DFT results

NiPd2Pt [P4/mmm] by DFT (r2SCAN) → maximum ρλ over the transport axes 6.22 ×10⁻¹⁶ Ω m², transport spin polarization 11 %
CNbTi [P3m1] by DFT (r2SCAN) → maximum ρλ over the transport axes 16.9 ×10⁻¹⁶ Ω m², transport spin polarization -26 %